indium gallium oxide InGaO3 (space group R32) / GGA-PBEsol / electron effective mass: 0.18 m_0
lead zirconium titanium oxide Pb3ZrTi2O9 (space group Pmm2), (001) plane strained biaxially by +2% / r2SCAN meta-GGA (remark: doubtful) / electron effective mass: 1.24 m_0
tungsten molybdenum telluride WMoTe4 (space group P-6m2) / optB88-vdW / electron effective mass: 0.90 m_0
indium gallium sulfide InGaS2 (space group R3m) / DFT-LDA / electron effective mass: 0.13 m_0
tin silicide SnSi5 (space group P3m1) / r2SCAN meta-GGA (remark: doubtful: the gap is so narrow that the bands may be inverted) / electron effective mass: 0.28 m_0
InScO3 (space group P63/mmc) / GGA-PBEsol / electron effective mass: 0.30 m_0
tantalum niobium nitride TaNbN2 (space group Imm2) / GGA-PBEsol / electron effective mass: 0.45 m_0
PbSi6C7 (space group I-4m2) / GFN1-xTB (tight binding) (remark: doubtful) / electron effective mass: 0.50 m_0